{"compound": "sinoite (Si₂N₂O)", "system": "Ni substitutional on Si (Ni_Si), charge +1, spin 5/2, about C1 symmetry, nucleus: N with 2 Si at 1.75 Å and 1 Ni at 1.85 Å, 1.85 Å from the atom with the most spin", "method": "r²SCAN on HSE06 geometries", "C_Q(¹⁴N) [MHz]": 2.29, "atomic spin population (Voronoi partitioning) [electrons]": 0.699}
{"compound": "amorphous indium gallium oxide with an atomic In:Ga ratio of 1:5", "system": "Ga atom (bonded to 5 O; 3.71 Å from the defect) at an O vacancy (charge +2; the missing O was bonded to 1 In and 2 Ga; nearest metals Ga at 2.2 Å, Ga at 2.4 Å, Ga at 2.8 Å, Ga at 2.8 Å and In at 2.9 Å)", "method": "r²SCAN", "remark": "not checked against measurements; a learned potential made the glass; without the cell's charged background, about 0.2 eV higher per unit of positive charge; with the core hole its sign may differ", "initial-state Ga 1s core-level binding energy shift relative to the Ga average in the defect-free film [eV]": -0.01, "initial-state Ga 1s core-level binding energy shift relative to the same atom in the defect-free structure [eV]": 0.38}
{"compound": "the reaction Al(CH3)2Cl* → Al(CH3)Cl* + CH3* on Al-terminated Al3Ta(110) precovered with 17.2 Al per nm²", "system": "1.4 nm² cell", "method": "harmonic transition-state theory on r²SCAN+rVV10//rev-vdW-DF2", "remark": "the same calculation in rev-vdW-DF2 missed its lab check on clean surfaces' barriers; may be too fast, as any rise to the separated fragments isn't counted", "log10 of the rate constant of the forward reaction in s⁻¹ at 200 °C": 8.8, "log10 of the rate constant of the forward reaction in s⁻¹ at 300 °C": 9.4, "log10 of the rate constant of the forward reaction in s⁻¹ at 400 °C": 9.7, "log₁₀ of the surface reaction probability per collision from the gas phase at 300 °C": -0.3}
{"compound": "van der Waals stack of 5 MoSe₂ sheets in the order AbA, BcB, AbA, CaC, AbA", "system": "sites lettered from the bottom, anions in capitals", "method": "HSE06 on r²SCAN+rVV10 geometries", "remark": "not checked against measurements", "energy of the valence band top at the Gamma point measured from the vacuum level above [eV]": -5.415, "contribution of layer 1 from the bottom to the valence band maximum [%]": 10, "contribution of layer 2 from the bottom to the valence band maximum [%]": 40, "contribution of layer 3 from the bottom to the valence band maximum [%]": 35, "contribution of layer 4 from the bottom to the valence band maximum [%]": 13, "contribution of layer 5 from the bottom to the valence band maximum [%]": 2}